DFT results

HSE06 on r²SCAN geometries run on amorphous-phase InGaZnO4, O atom (bonded to 1 In and 2 Ga; to 1 In, 2 Ga and 1 Zn without the defect; 2.49 Å from the defect) at an O vacancy (charge 0; the missing O was bonded to 2 In, 1 Ga and 1 Zn; nearest metals In at 2.0 Å, In at 2.1 Å, Ga at 2.4 Å, Zn at 2.4 Å and In at 3.2 Å) (remark: such values missed their lab check; a learned potential made the glass) finished: quadrupole coupling C_Q of ¹⁷O = 4.46 MHz
r²SCAN run on amorphous mixed oxide of indium, gallium and zinc in the atomic proportions 2:1:3, O atom (bonded to 1 Ga and 2 Zn; 2.78 Å from the defect) at an O vacancy (charge +2; the missing O was bonded to 2 In, 1 Ga and 1 Zn; nearest metals In at 2.4 Å, In at 2.5 Å, Zn at 2.6 Å, Ga at 2.8 Å and Zn at 2.9 Å) (remark: such values missed their lab check; a learned potential made the glass) finished: quadrupole coupling C_Q of ¹⁷O = 4.71 MHz, field-gradient asymmetry η = 0.45